V_O defect in the interface region of HfO₂ on GaN(0001), 0.8 Å into the amorphous HfO2 from interface 1, the Ga face, (0001), of GaN against HfO2, total charge 0, reaction: the O vacancy + H2 → 2 H on its cations / r²SCAN (remark: one path at one site in one model; more than one step, with one saddle converged; only H's modes are counted; not checked against measurements) / ZPE correction to the forward barrier (H): -0.109 eV / ZPE correction to E_a,fwd with D in place of H: -0.077 eV / ZPVE correction to the reverse reaction barrier with H: -0.069 eV / change in reverse barrier height due to zero-point energy, D case: -0.049 eV / ZPE(final state) − ZPE(initial state), H isotope: -0.040 eV / zero-point energy contribution to ΔE of reaction, with deuterium: -0.028 eV
bond cleavage in Ta(NH)I₃* yielding TaNI₃* + H* on ε-TaN(101̄1) terminated by N atoms / rev-vdW-DF2 (remark: further bonds break past the saddle) / ZPE(TS) − ZPE(reactant state): -0.14 eV
regular Si–O bond, near-interface, SiO₂ on Si₀.₅Ge₀.₅(001), strained to Si, 0.8 Å into the amorphous SiO2 from interface 1, total charge 0, reaction: Si-O + HF → Si-F + H-O / r²SCAN (remark: one path at one site in one model; an end point may not be fully relaxed; only H's modes are counted, with one too many at the saddle; not checked against measurements) / ZPE correction to the forward barrier (H): -0.062 eV / ZPE correction to E_a,fwd with D in place of H: -0.044 eV / ZPVE correction to the reverse reaction barrier with H: -0.082 eV / change in reverse barrier height due to zero-point energy, D case: -0.058 eV / ZPE(final state) − ZPE(initial state), H isotope: 0.020 eV / zero-point energy contribution to ΔE of reaction, with deuterium: 0.014 eV